Simulation summary

[PBE] PbLa2S4 (I-42d), Al_Pb defect, 1 of 4 replaced (remark: doubtful): ΔE_sub = 0.0 eV
[rVV10+SOC] Pb4SeS3 (Pm-3m): arithmetic mean of the Voigt and Reuss shear moduli = 27.83 GPa, Young's modulus (Voigt–Reuss–Hill average) = 71.00 GPa, formation energy referenced to the Fm-3m phases of PbSe and PbS = 9.523 meV per atom, Poisson's ratio (Voigt–Reuss–Hill average) = 0.276, polycrystalline longitudinal elastic wave velocity vl = 3.477 km/s, shear sound speed (polycrystalline) = 1.935 km/s